Calculated properties

* bare rutile TiO2(110), ordered monolayer of the carboxylic acid C12H22O2 (R-COOH → RCOO* + H*, R = undec-10-enyl, H* on a surface anion), coverage 5.23 molecules nm⁻², 2 per surface cell: optB88-vdW on rev-vdW-DF2 geometries (remark: not checked against measurements; sensitive to the slab's thickness; not every molecule is bonded to the surface; protons moved, so the layer isn't quite the equation's product) SAM formation energy per molecule vs the unfunctionalized surface and gas-phase precursor (negative if exothermic) -2.60 eV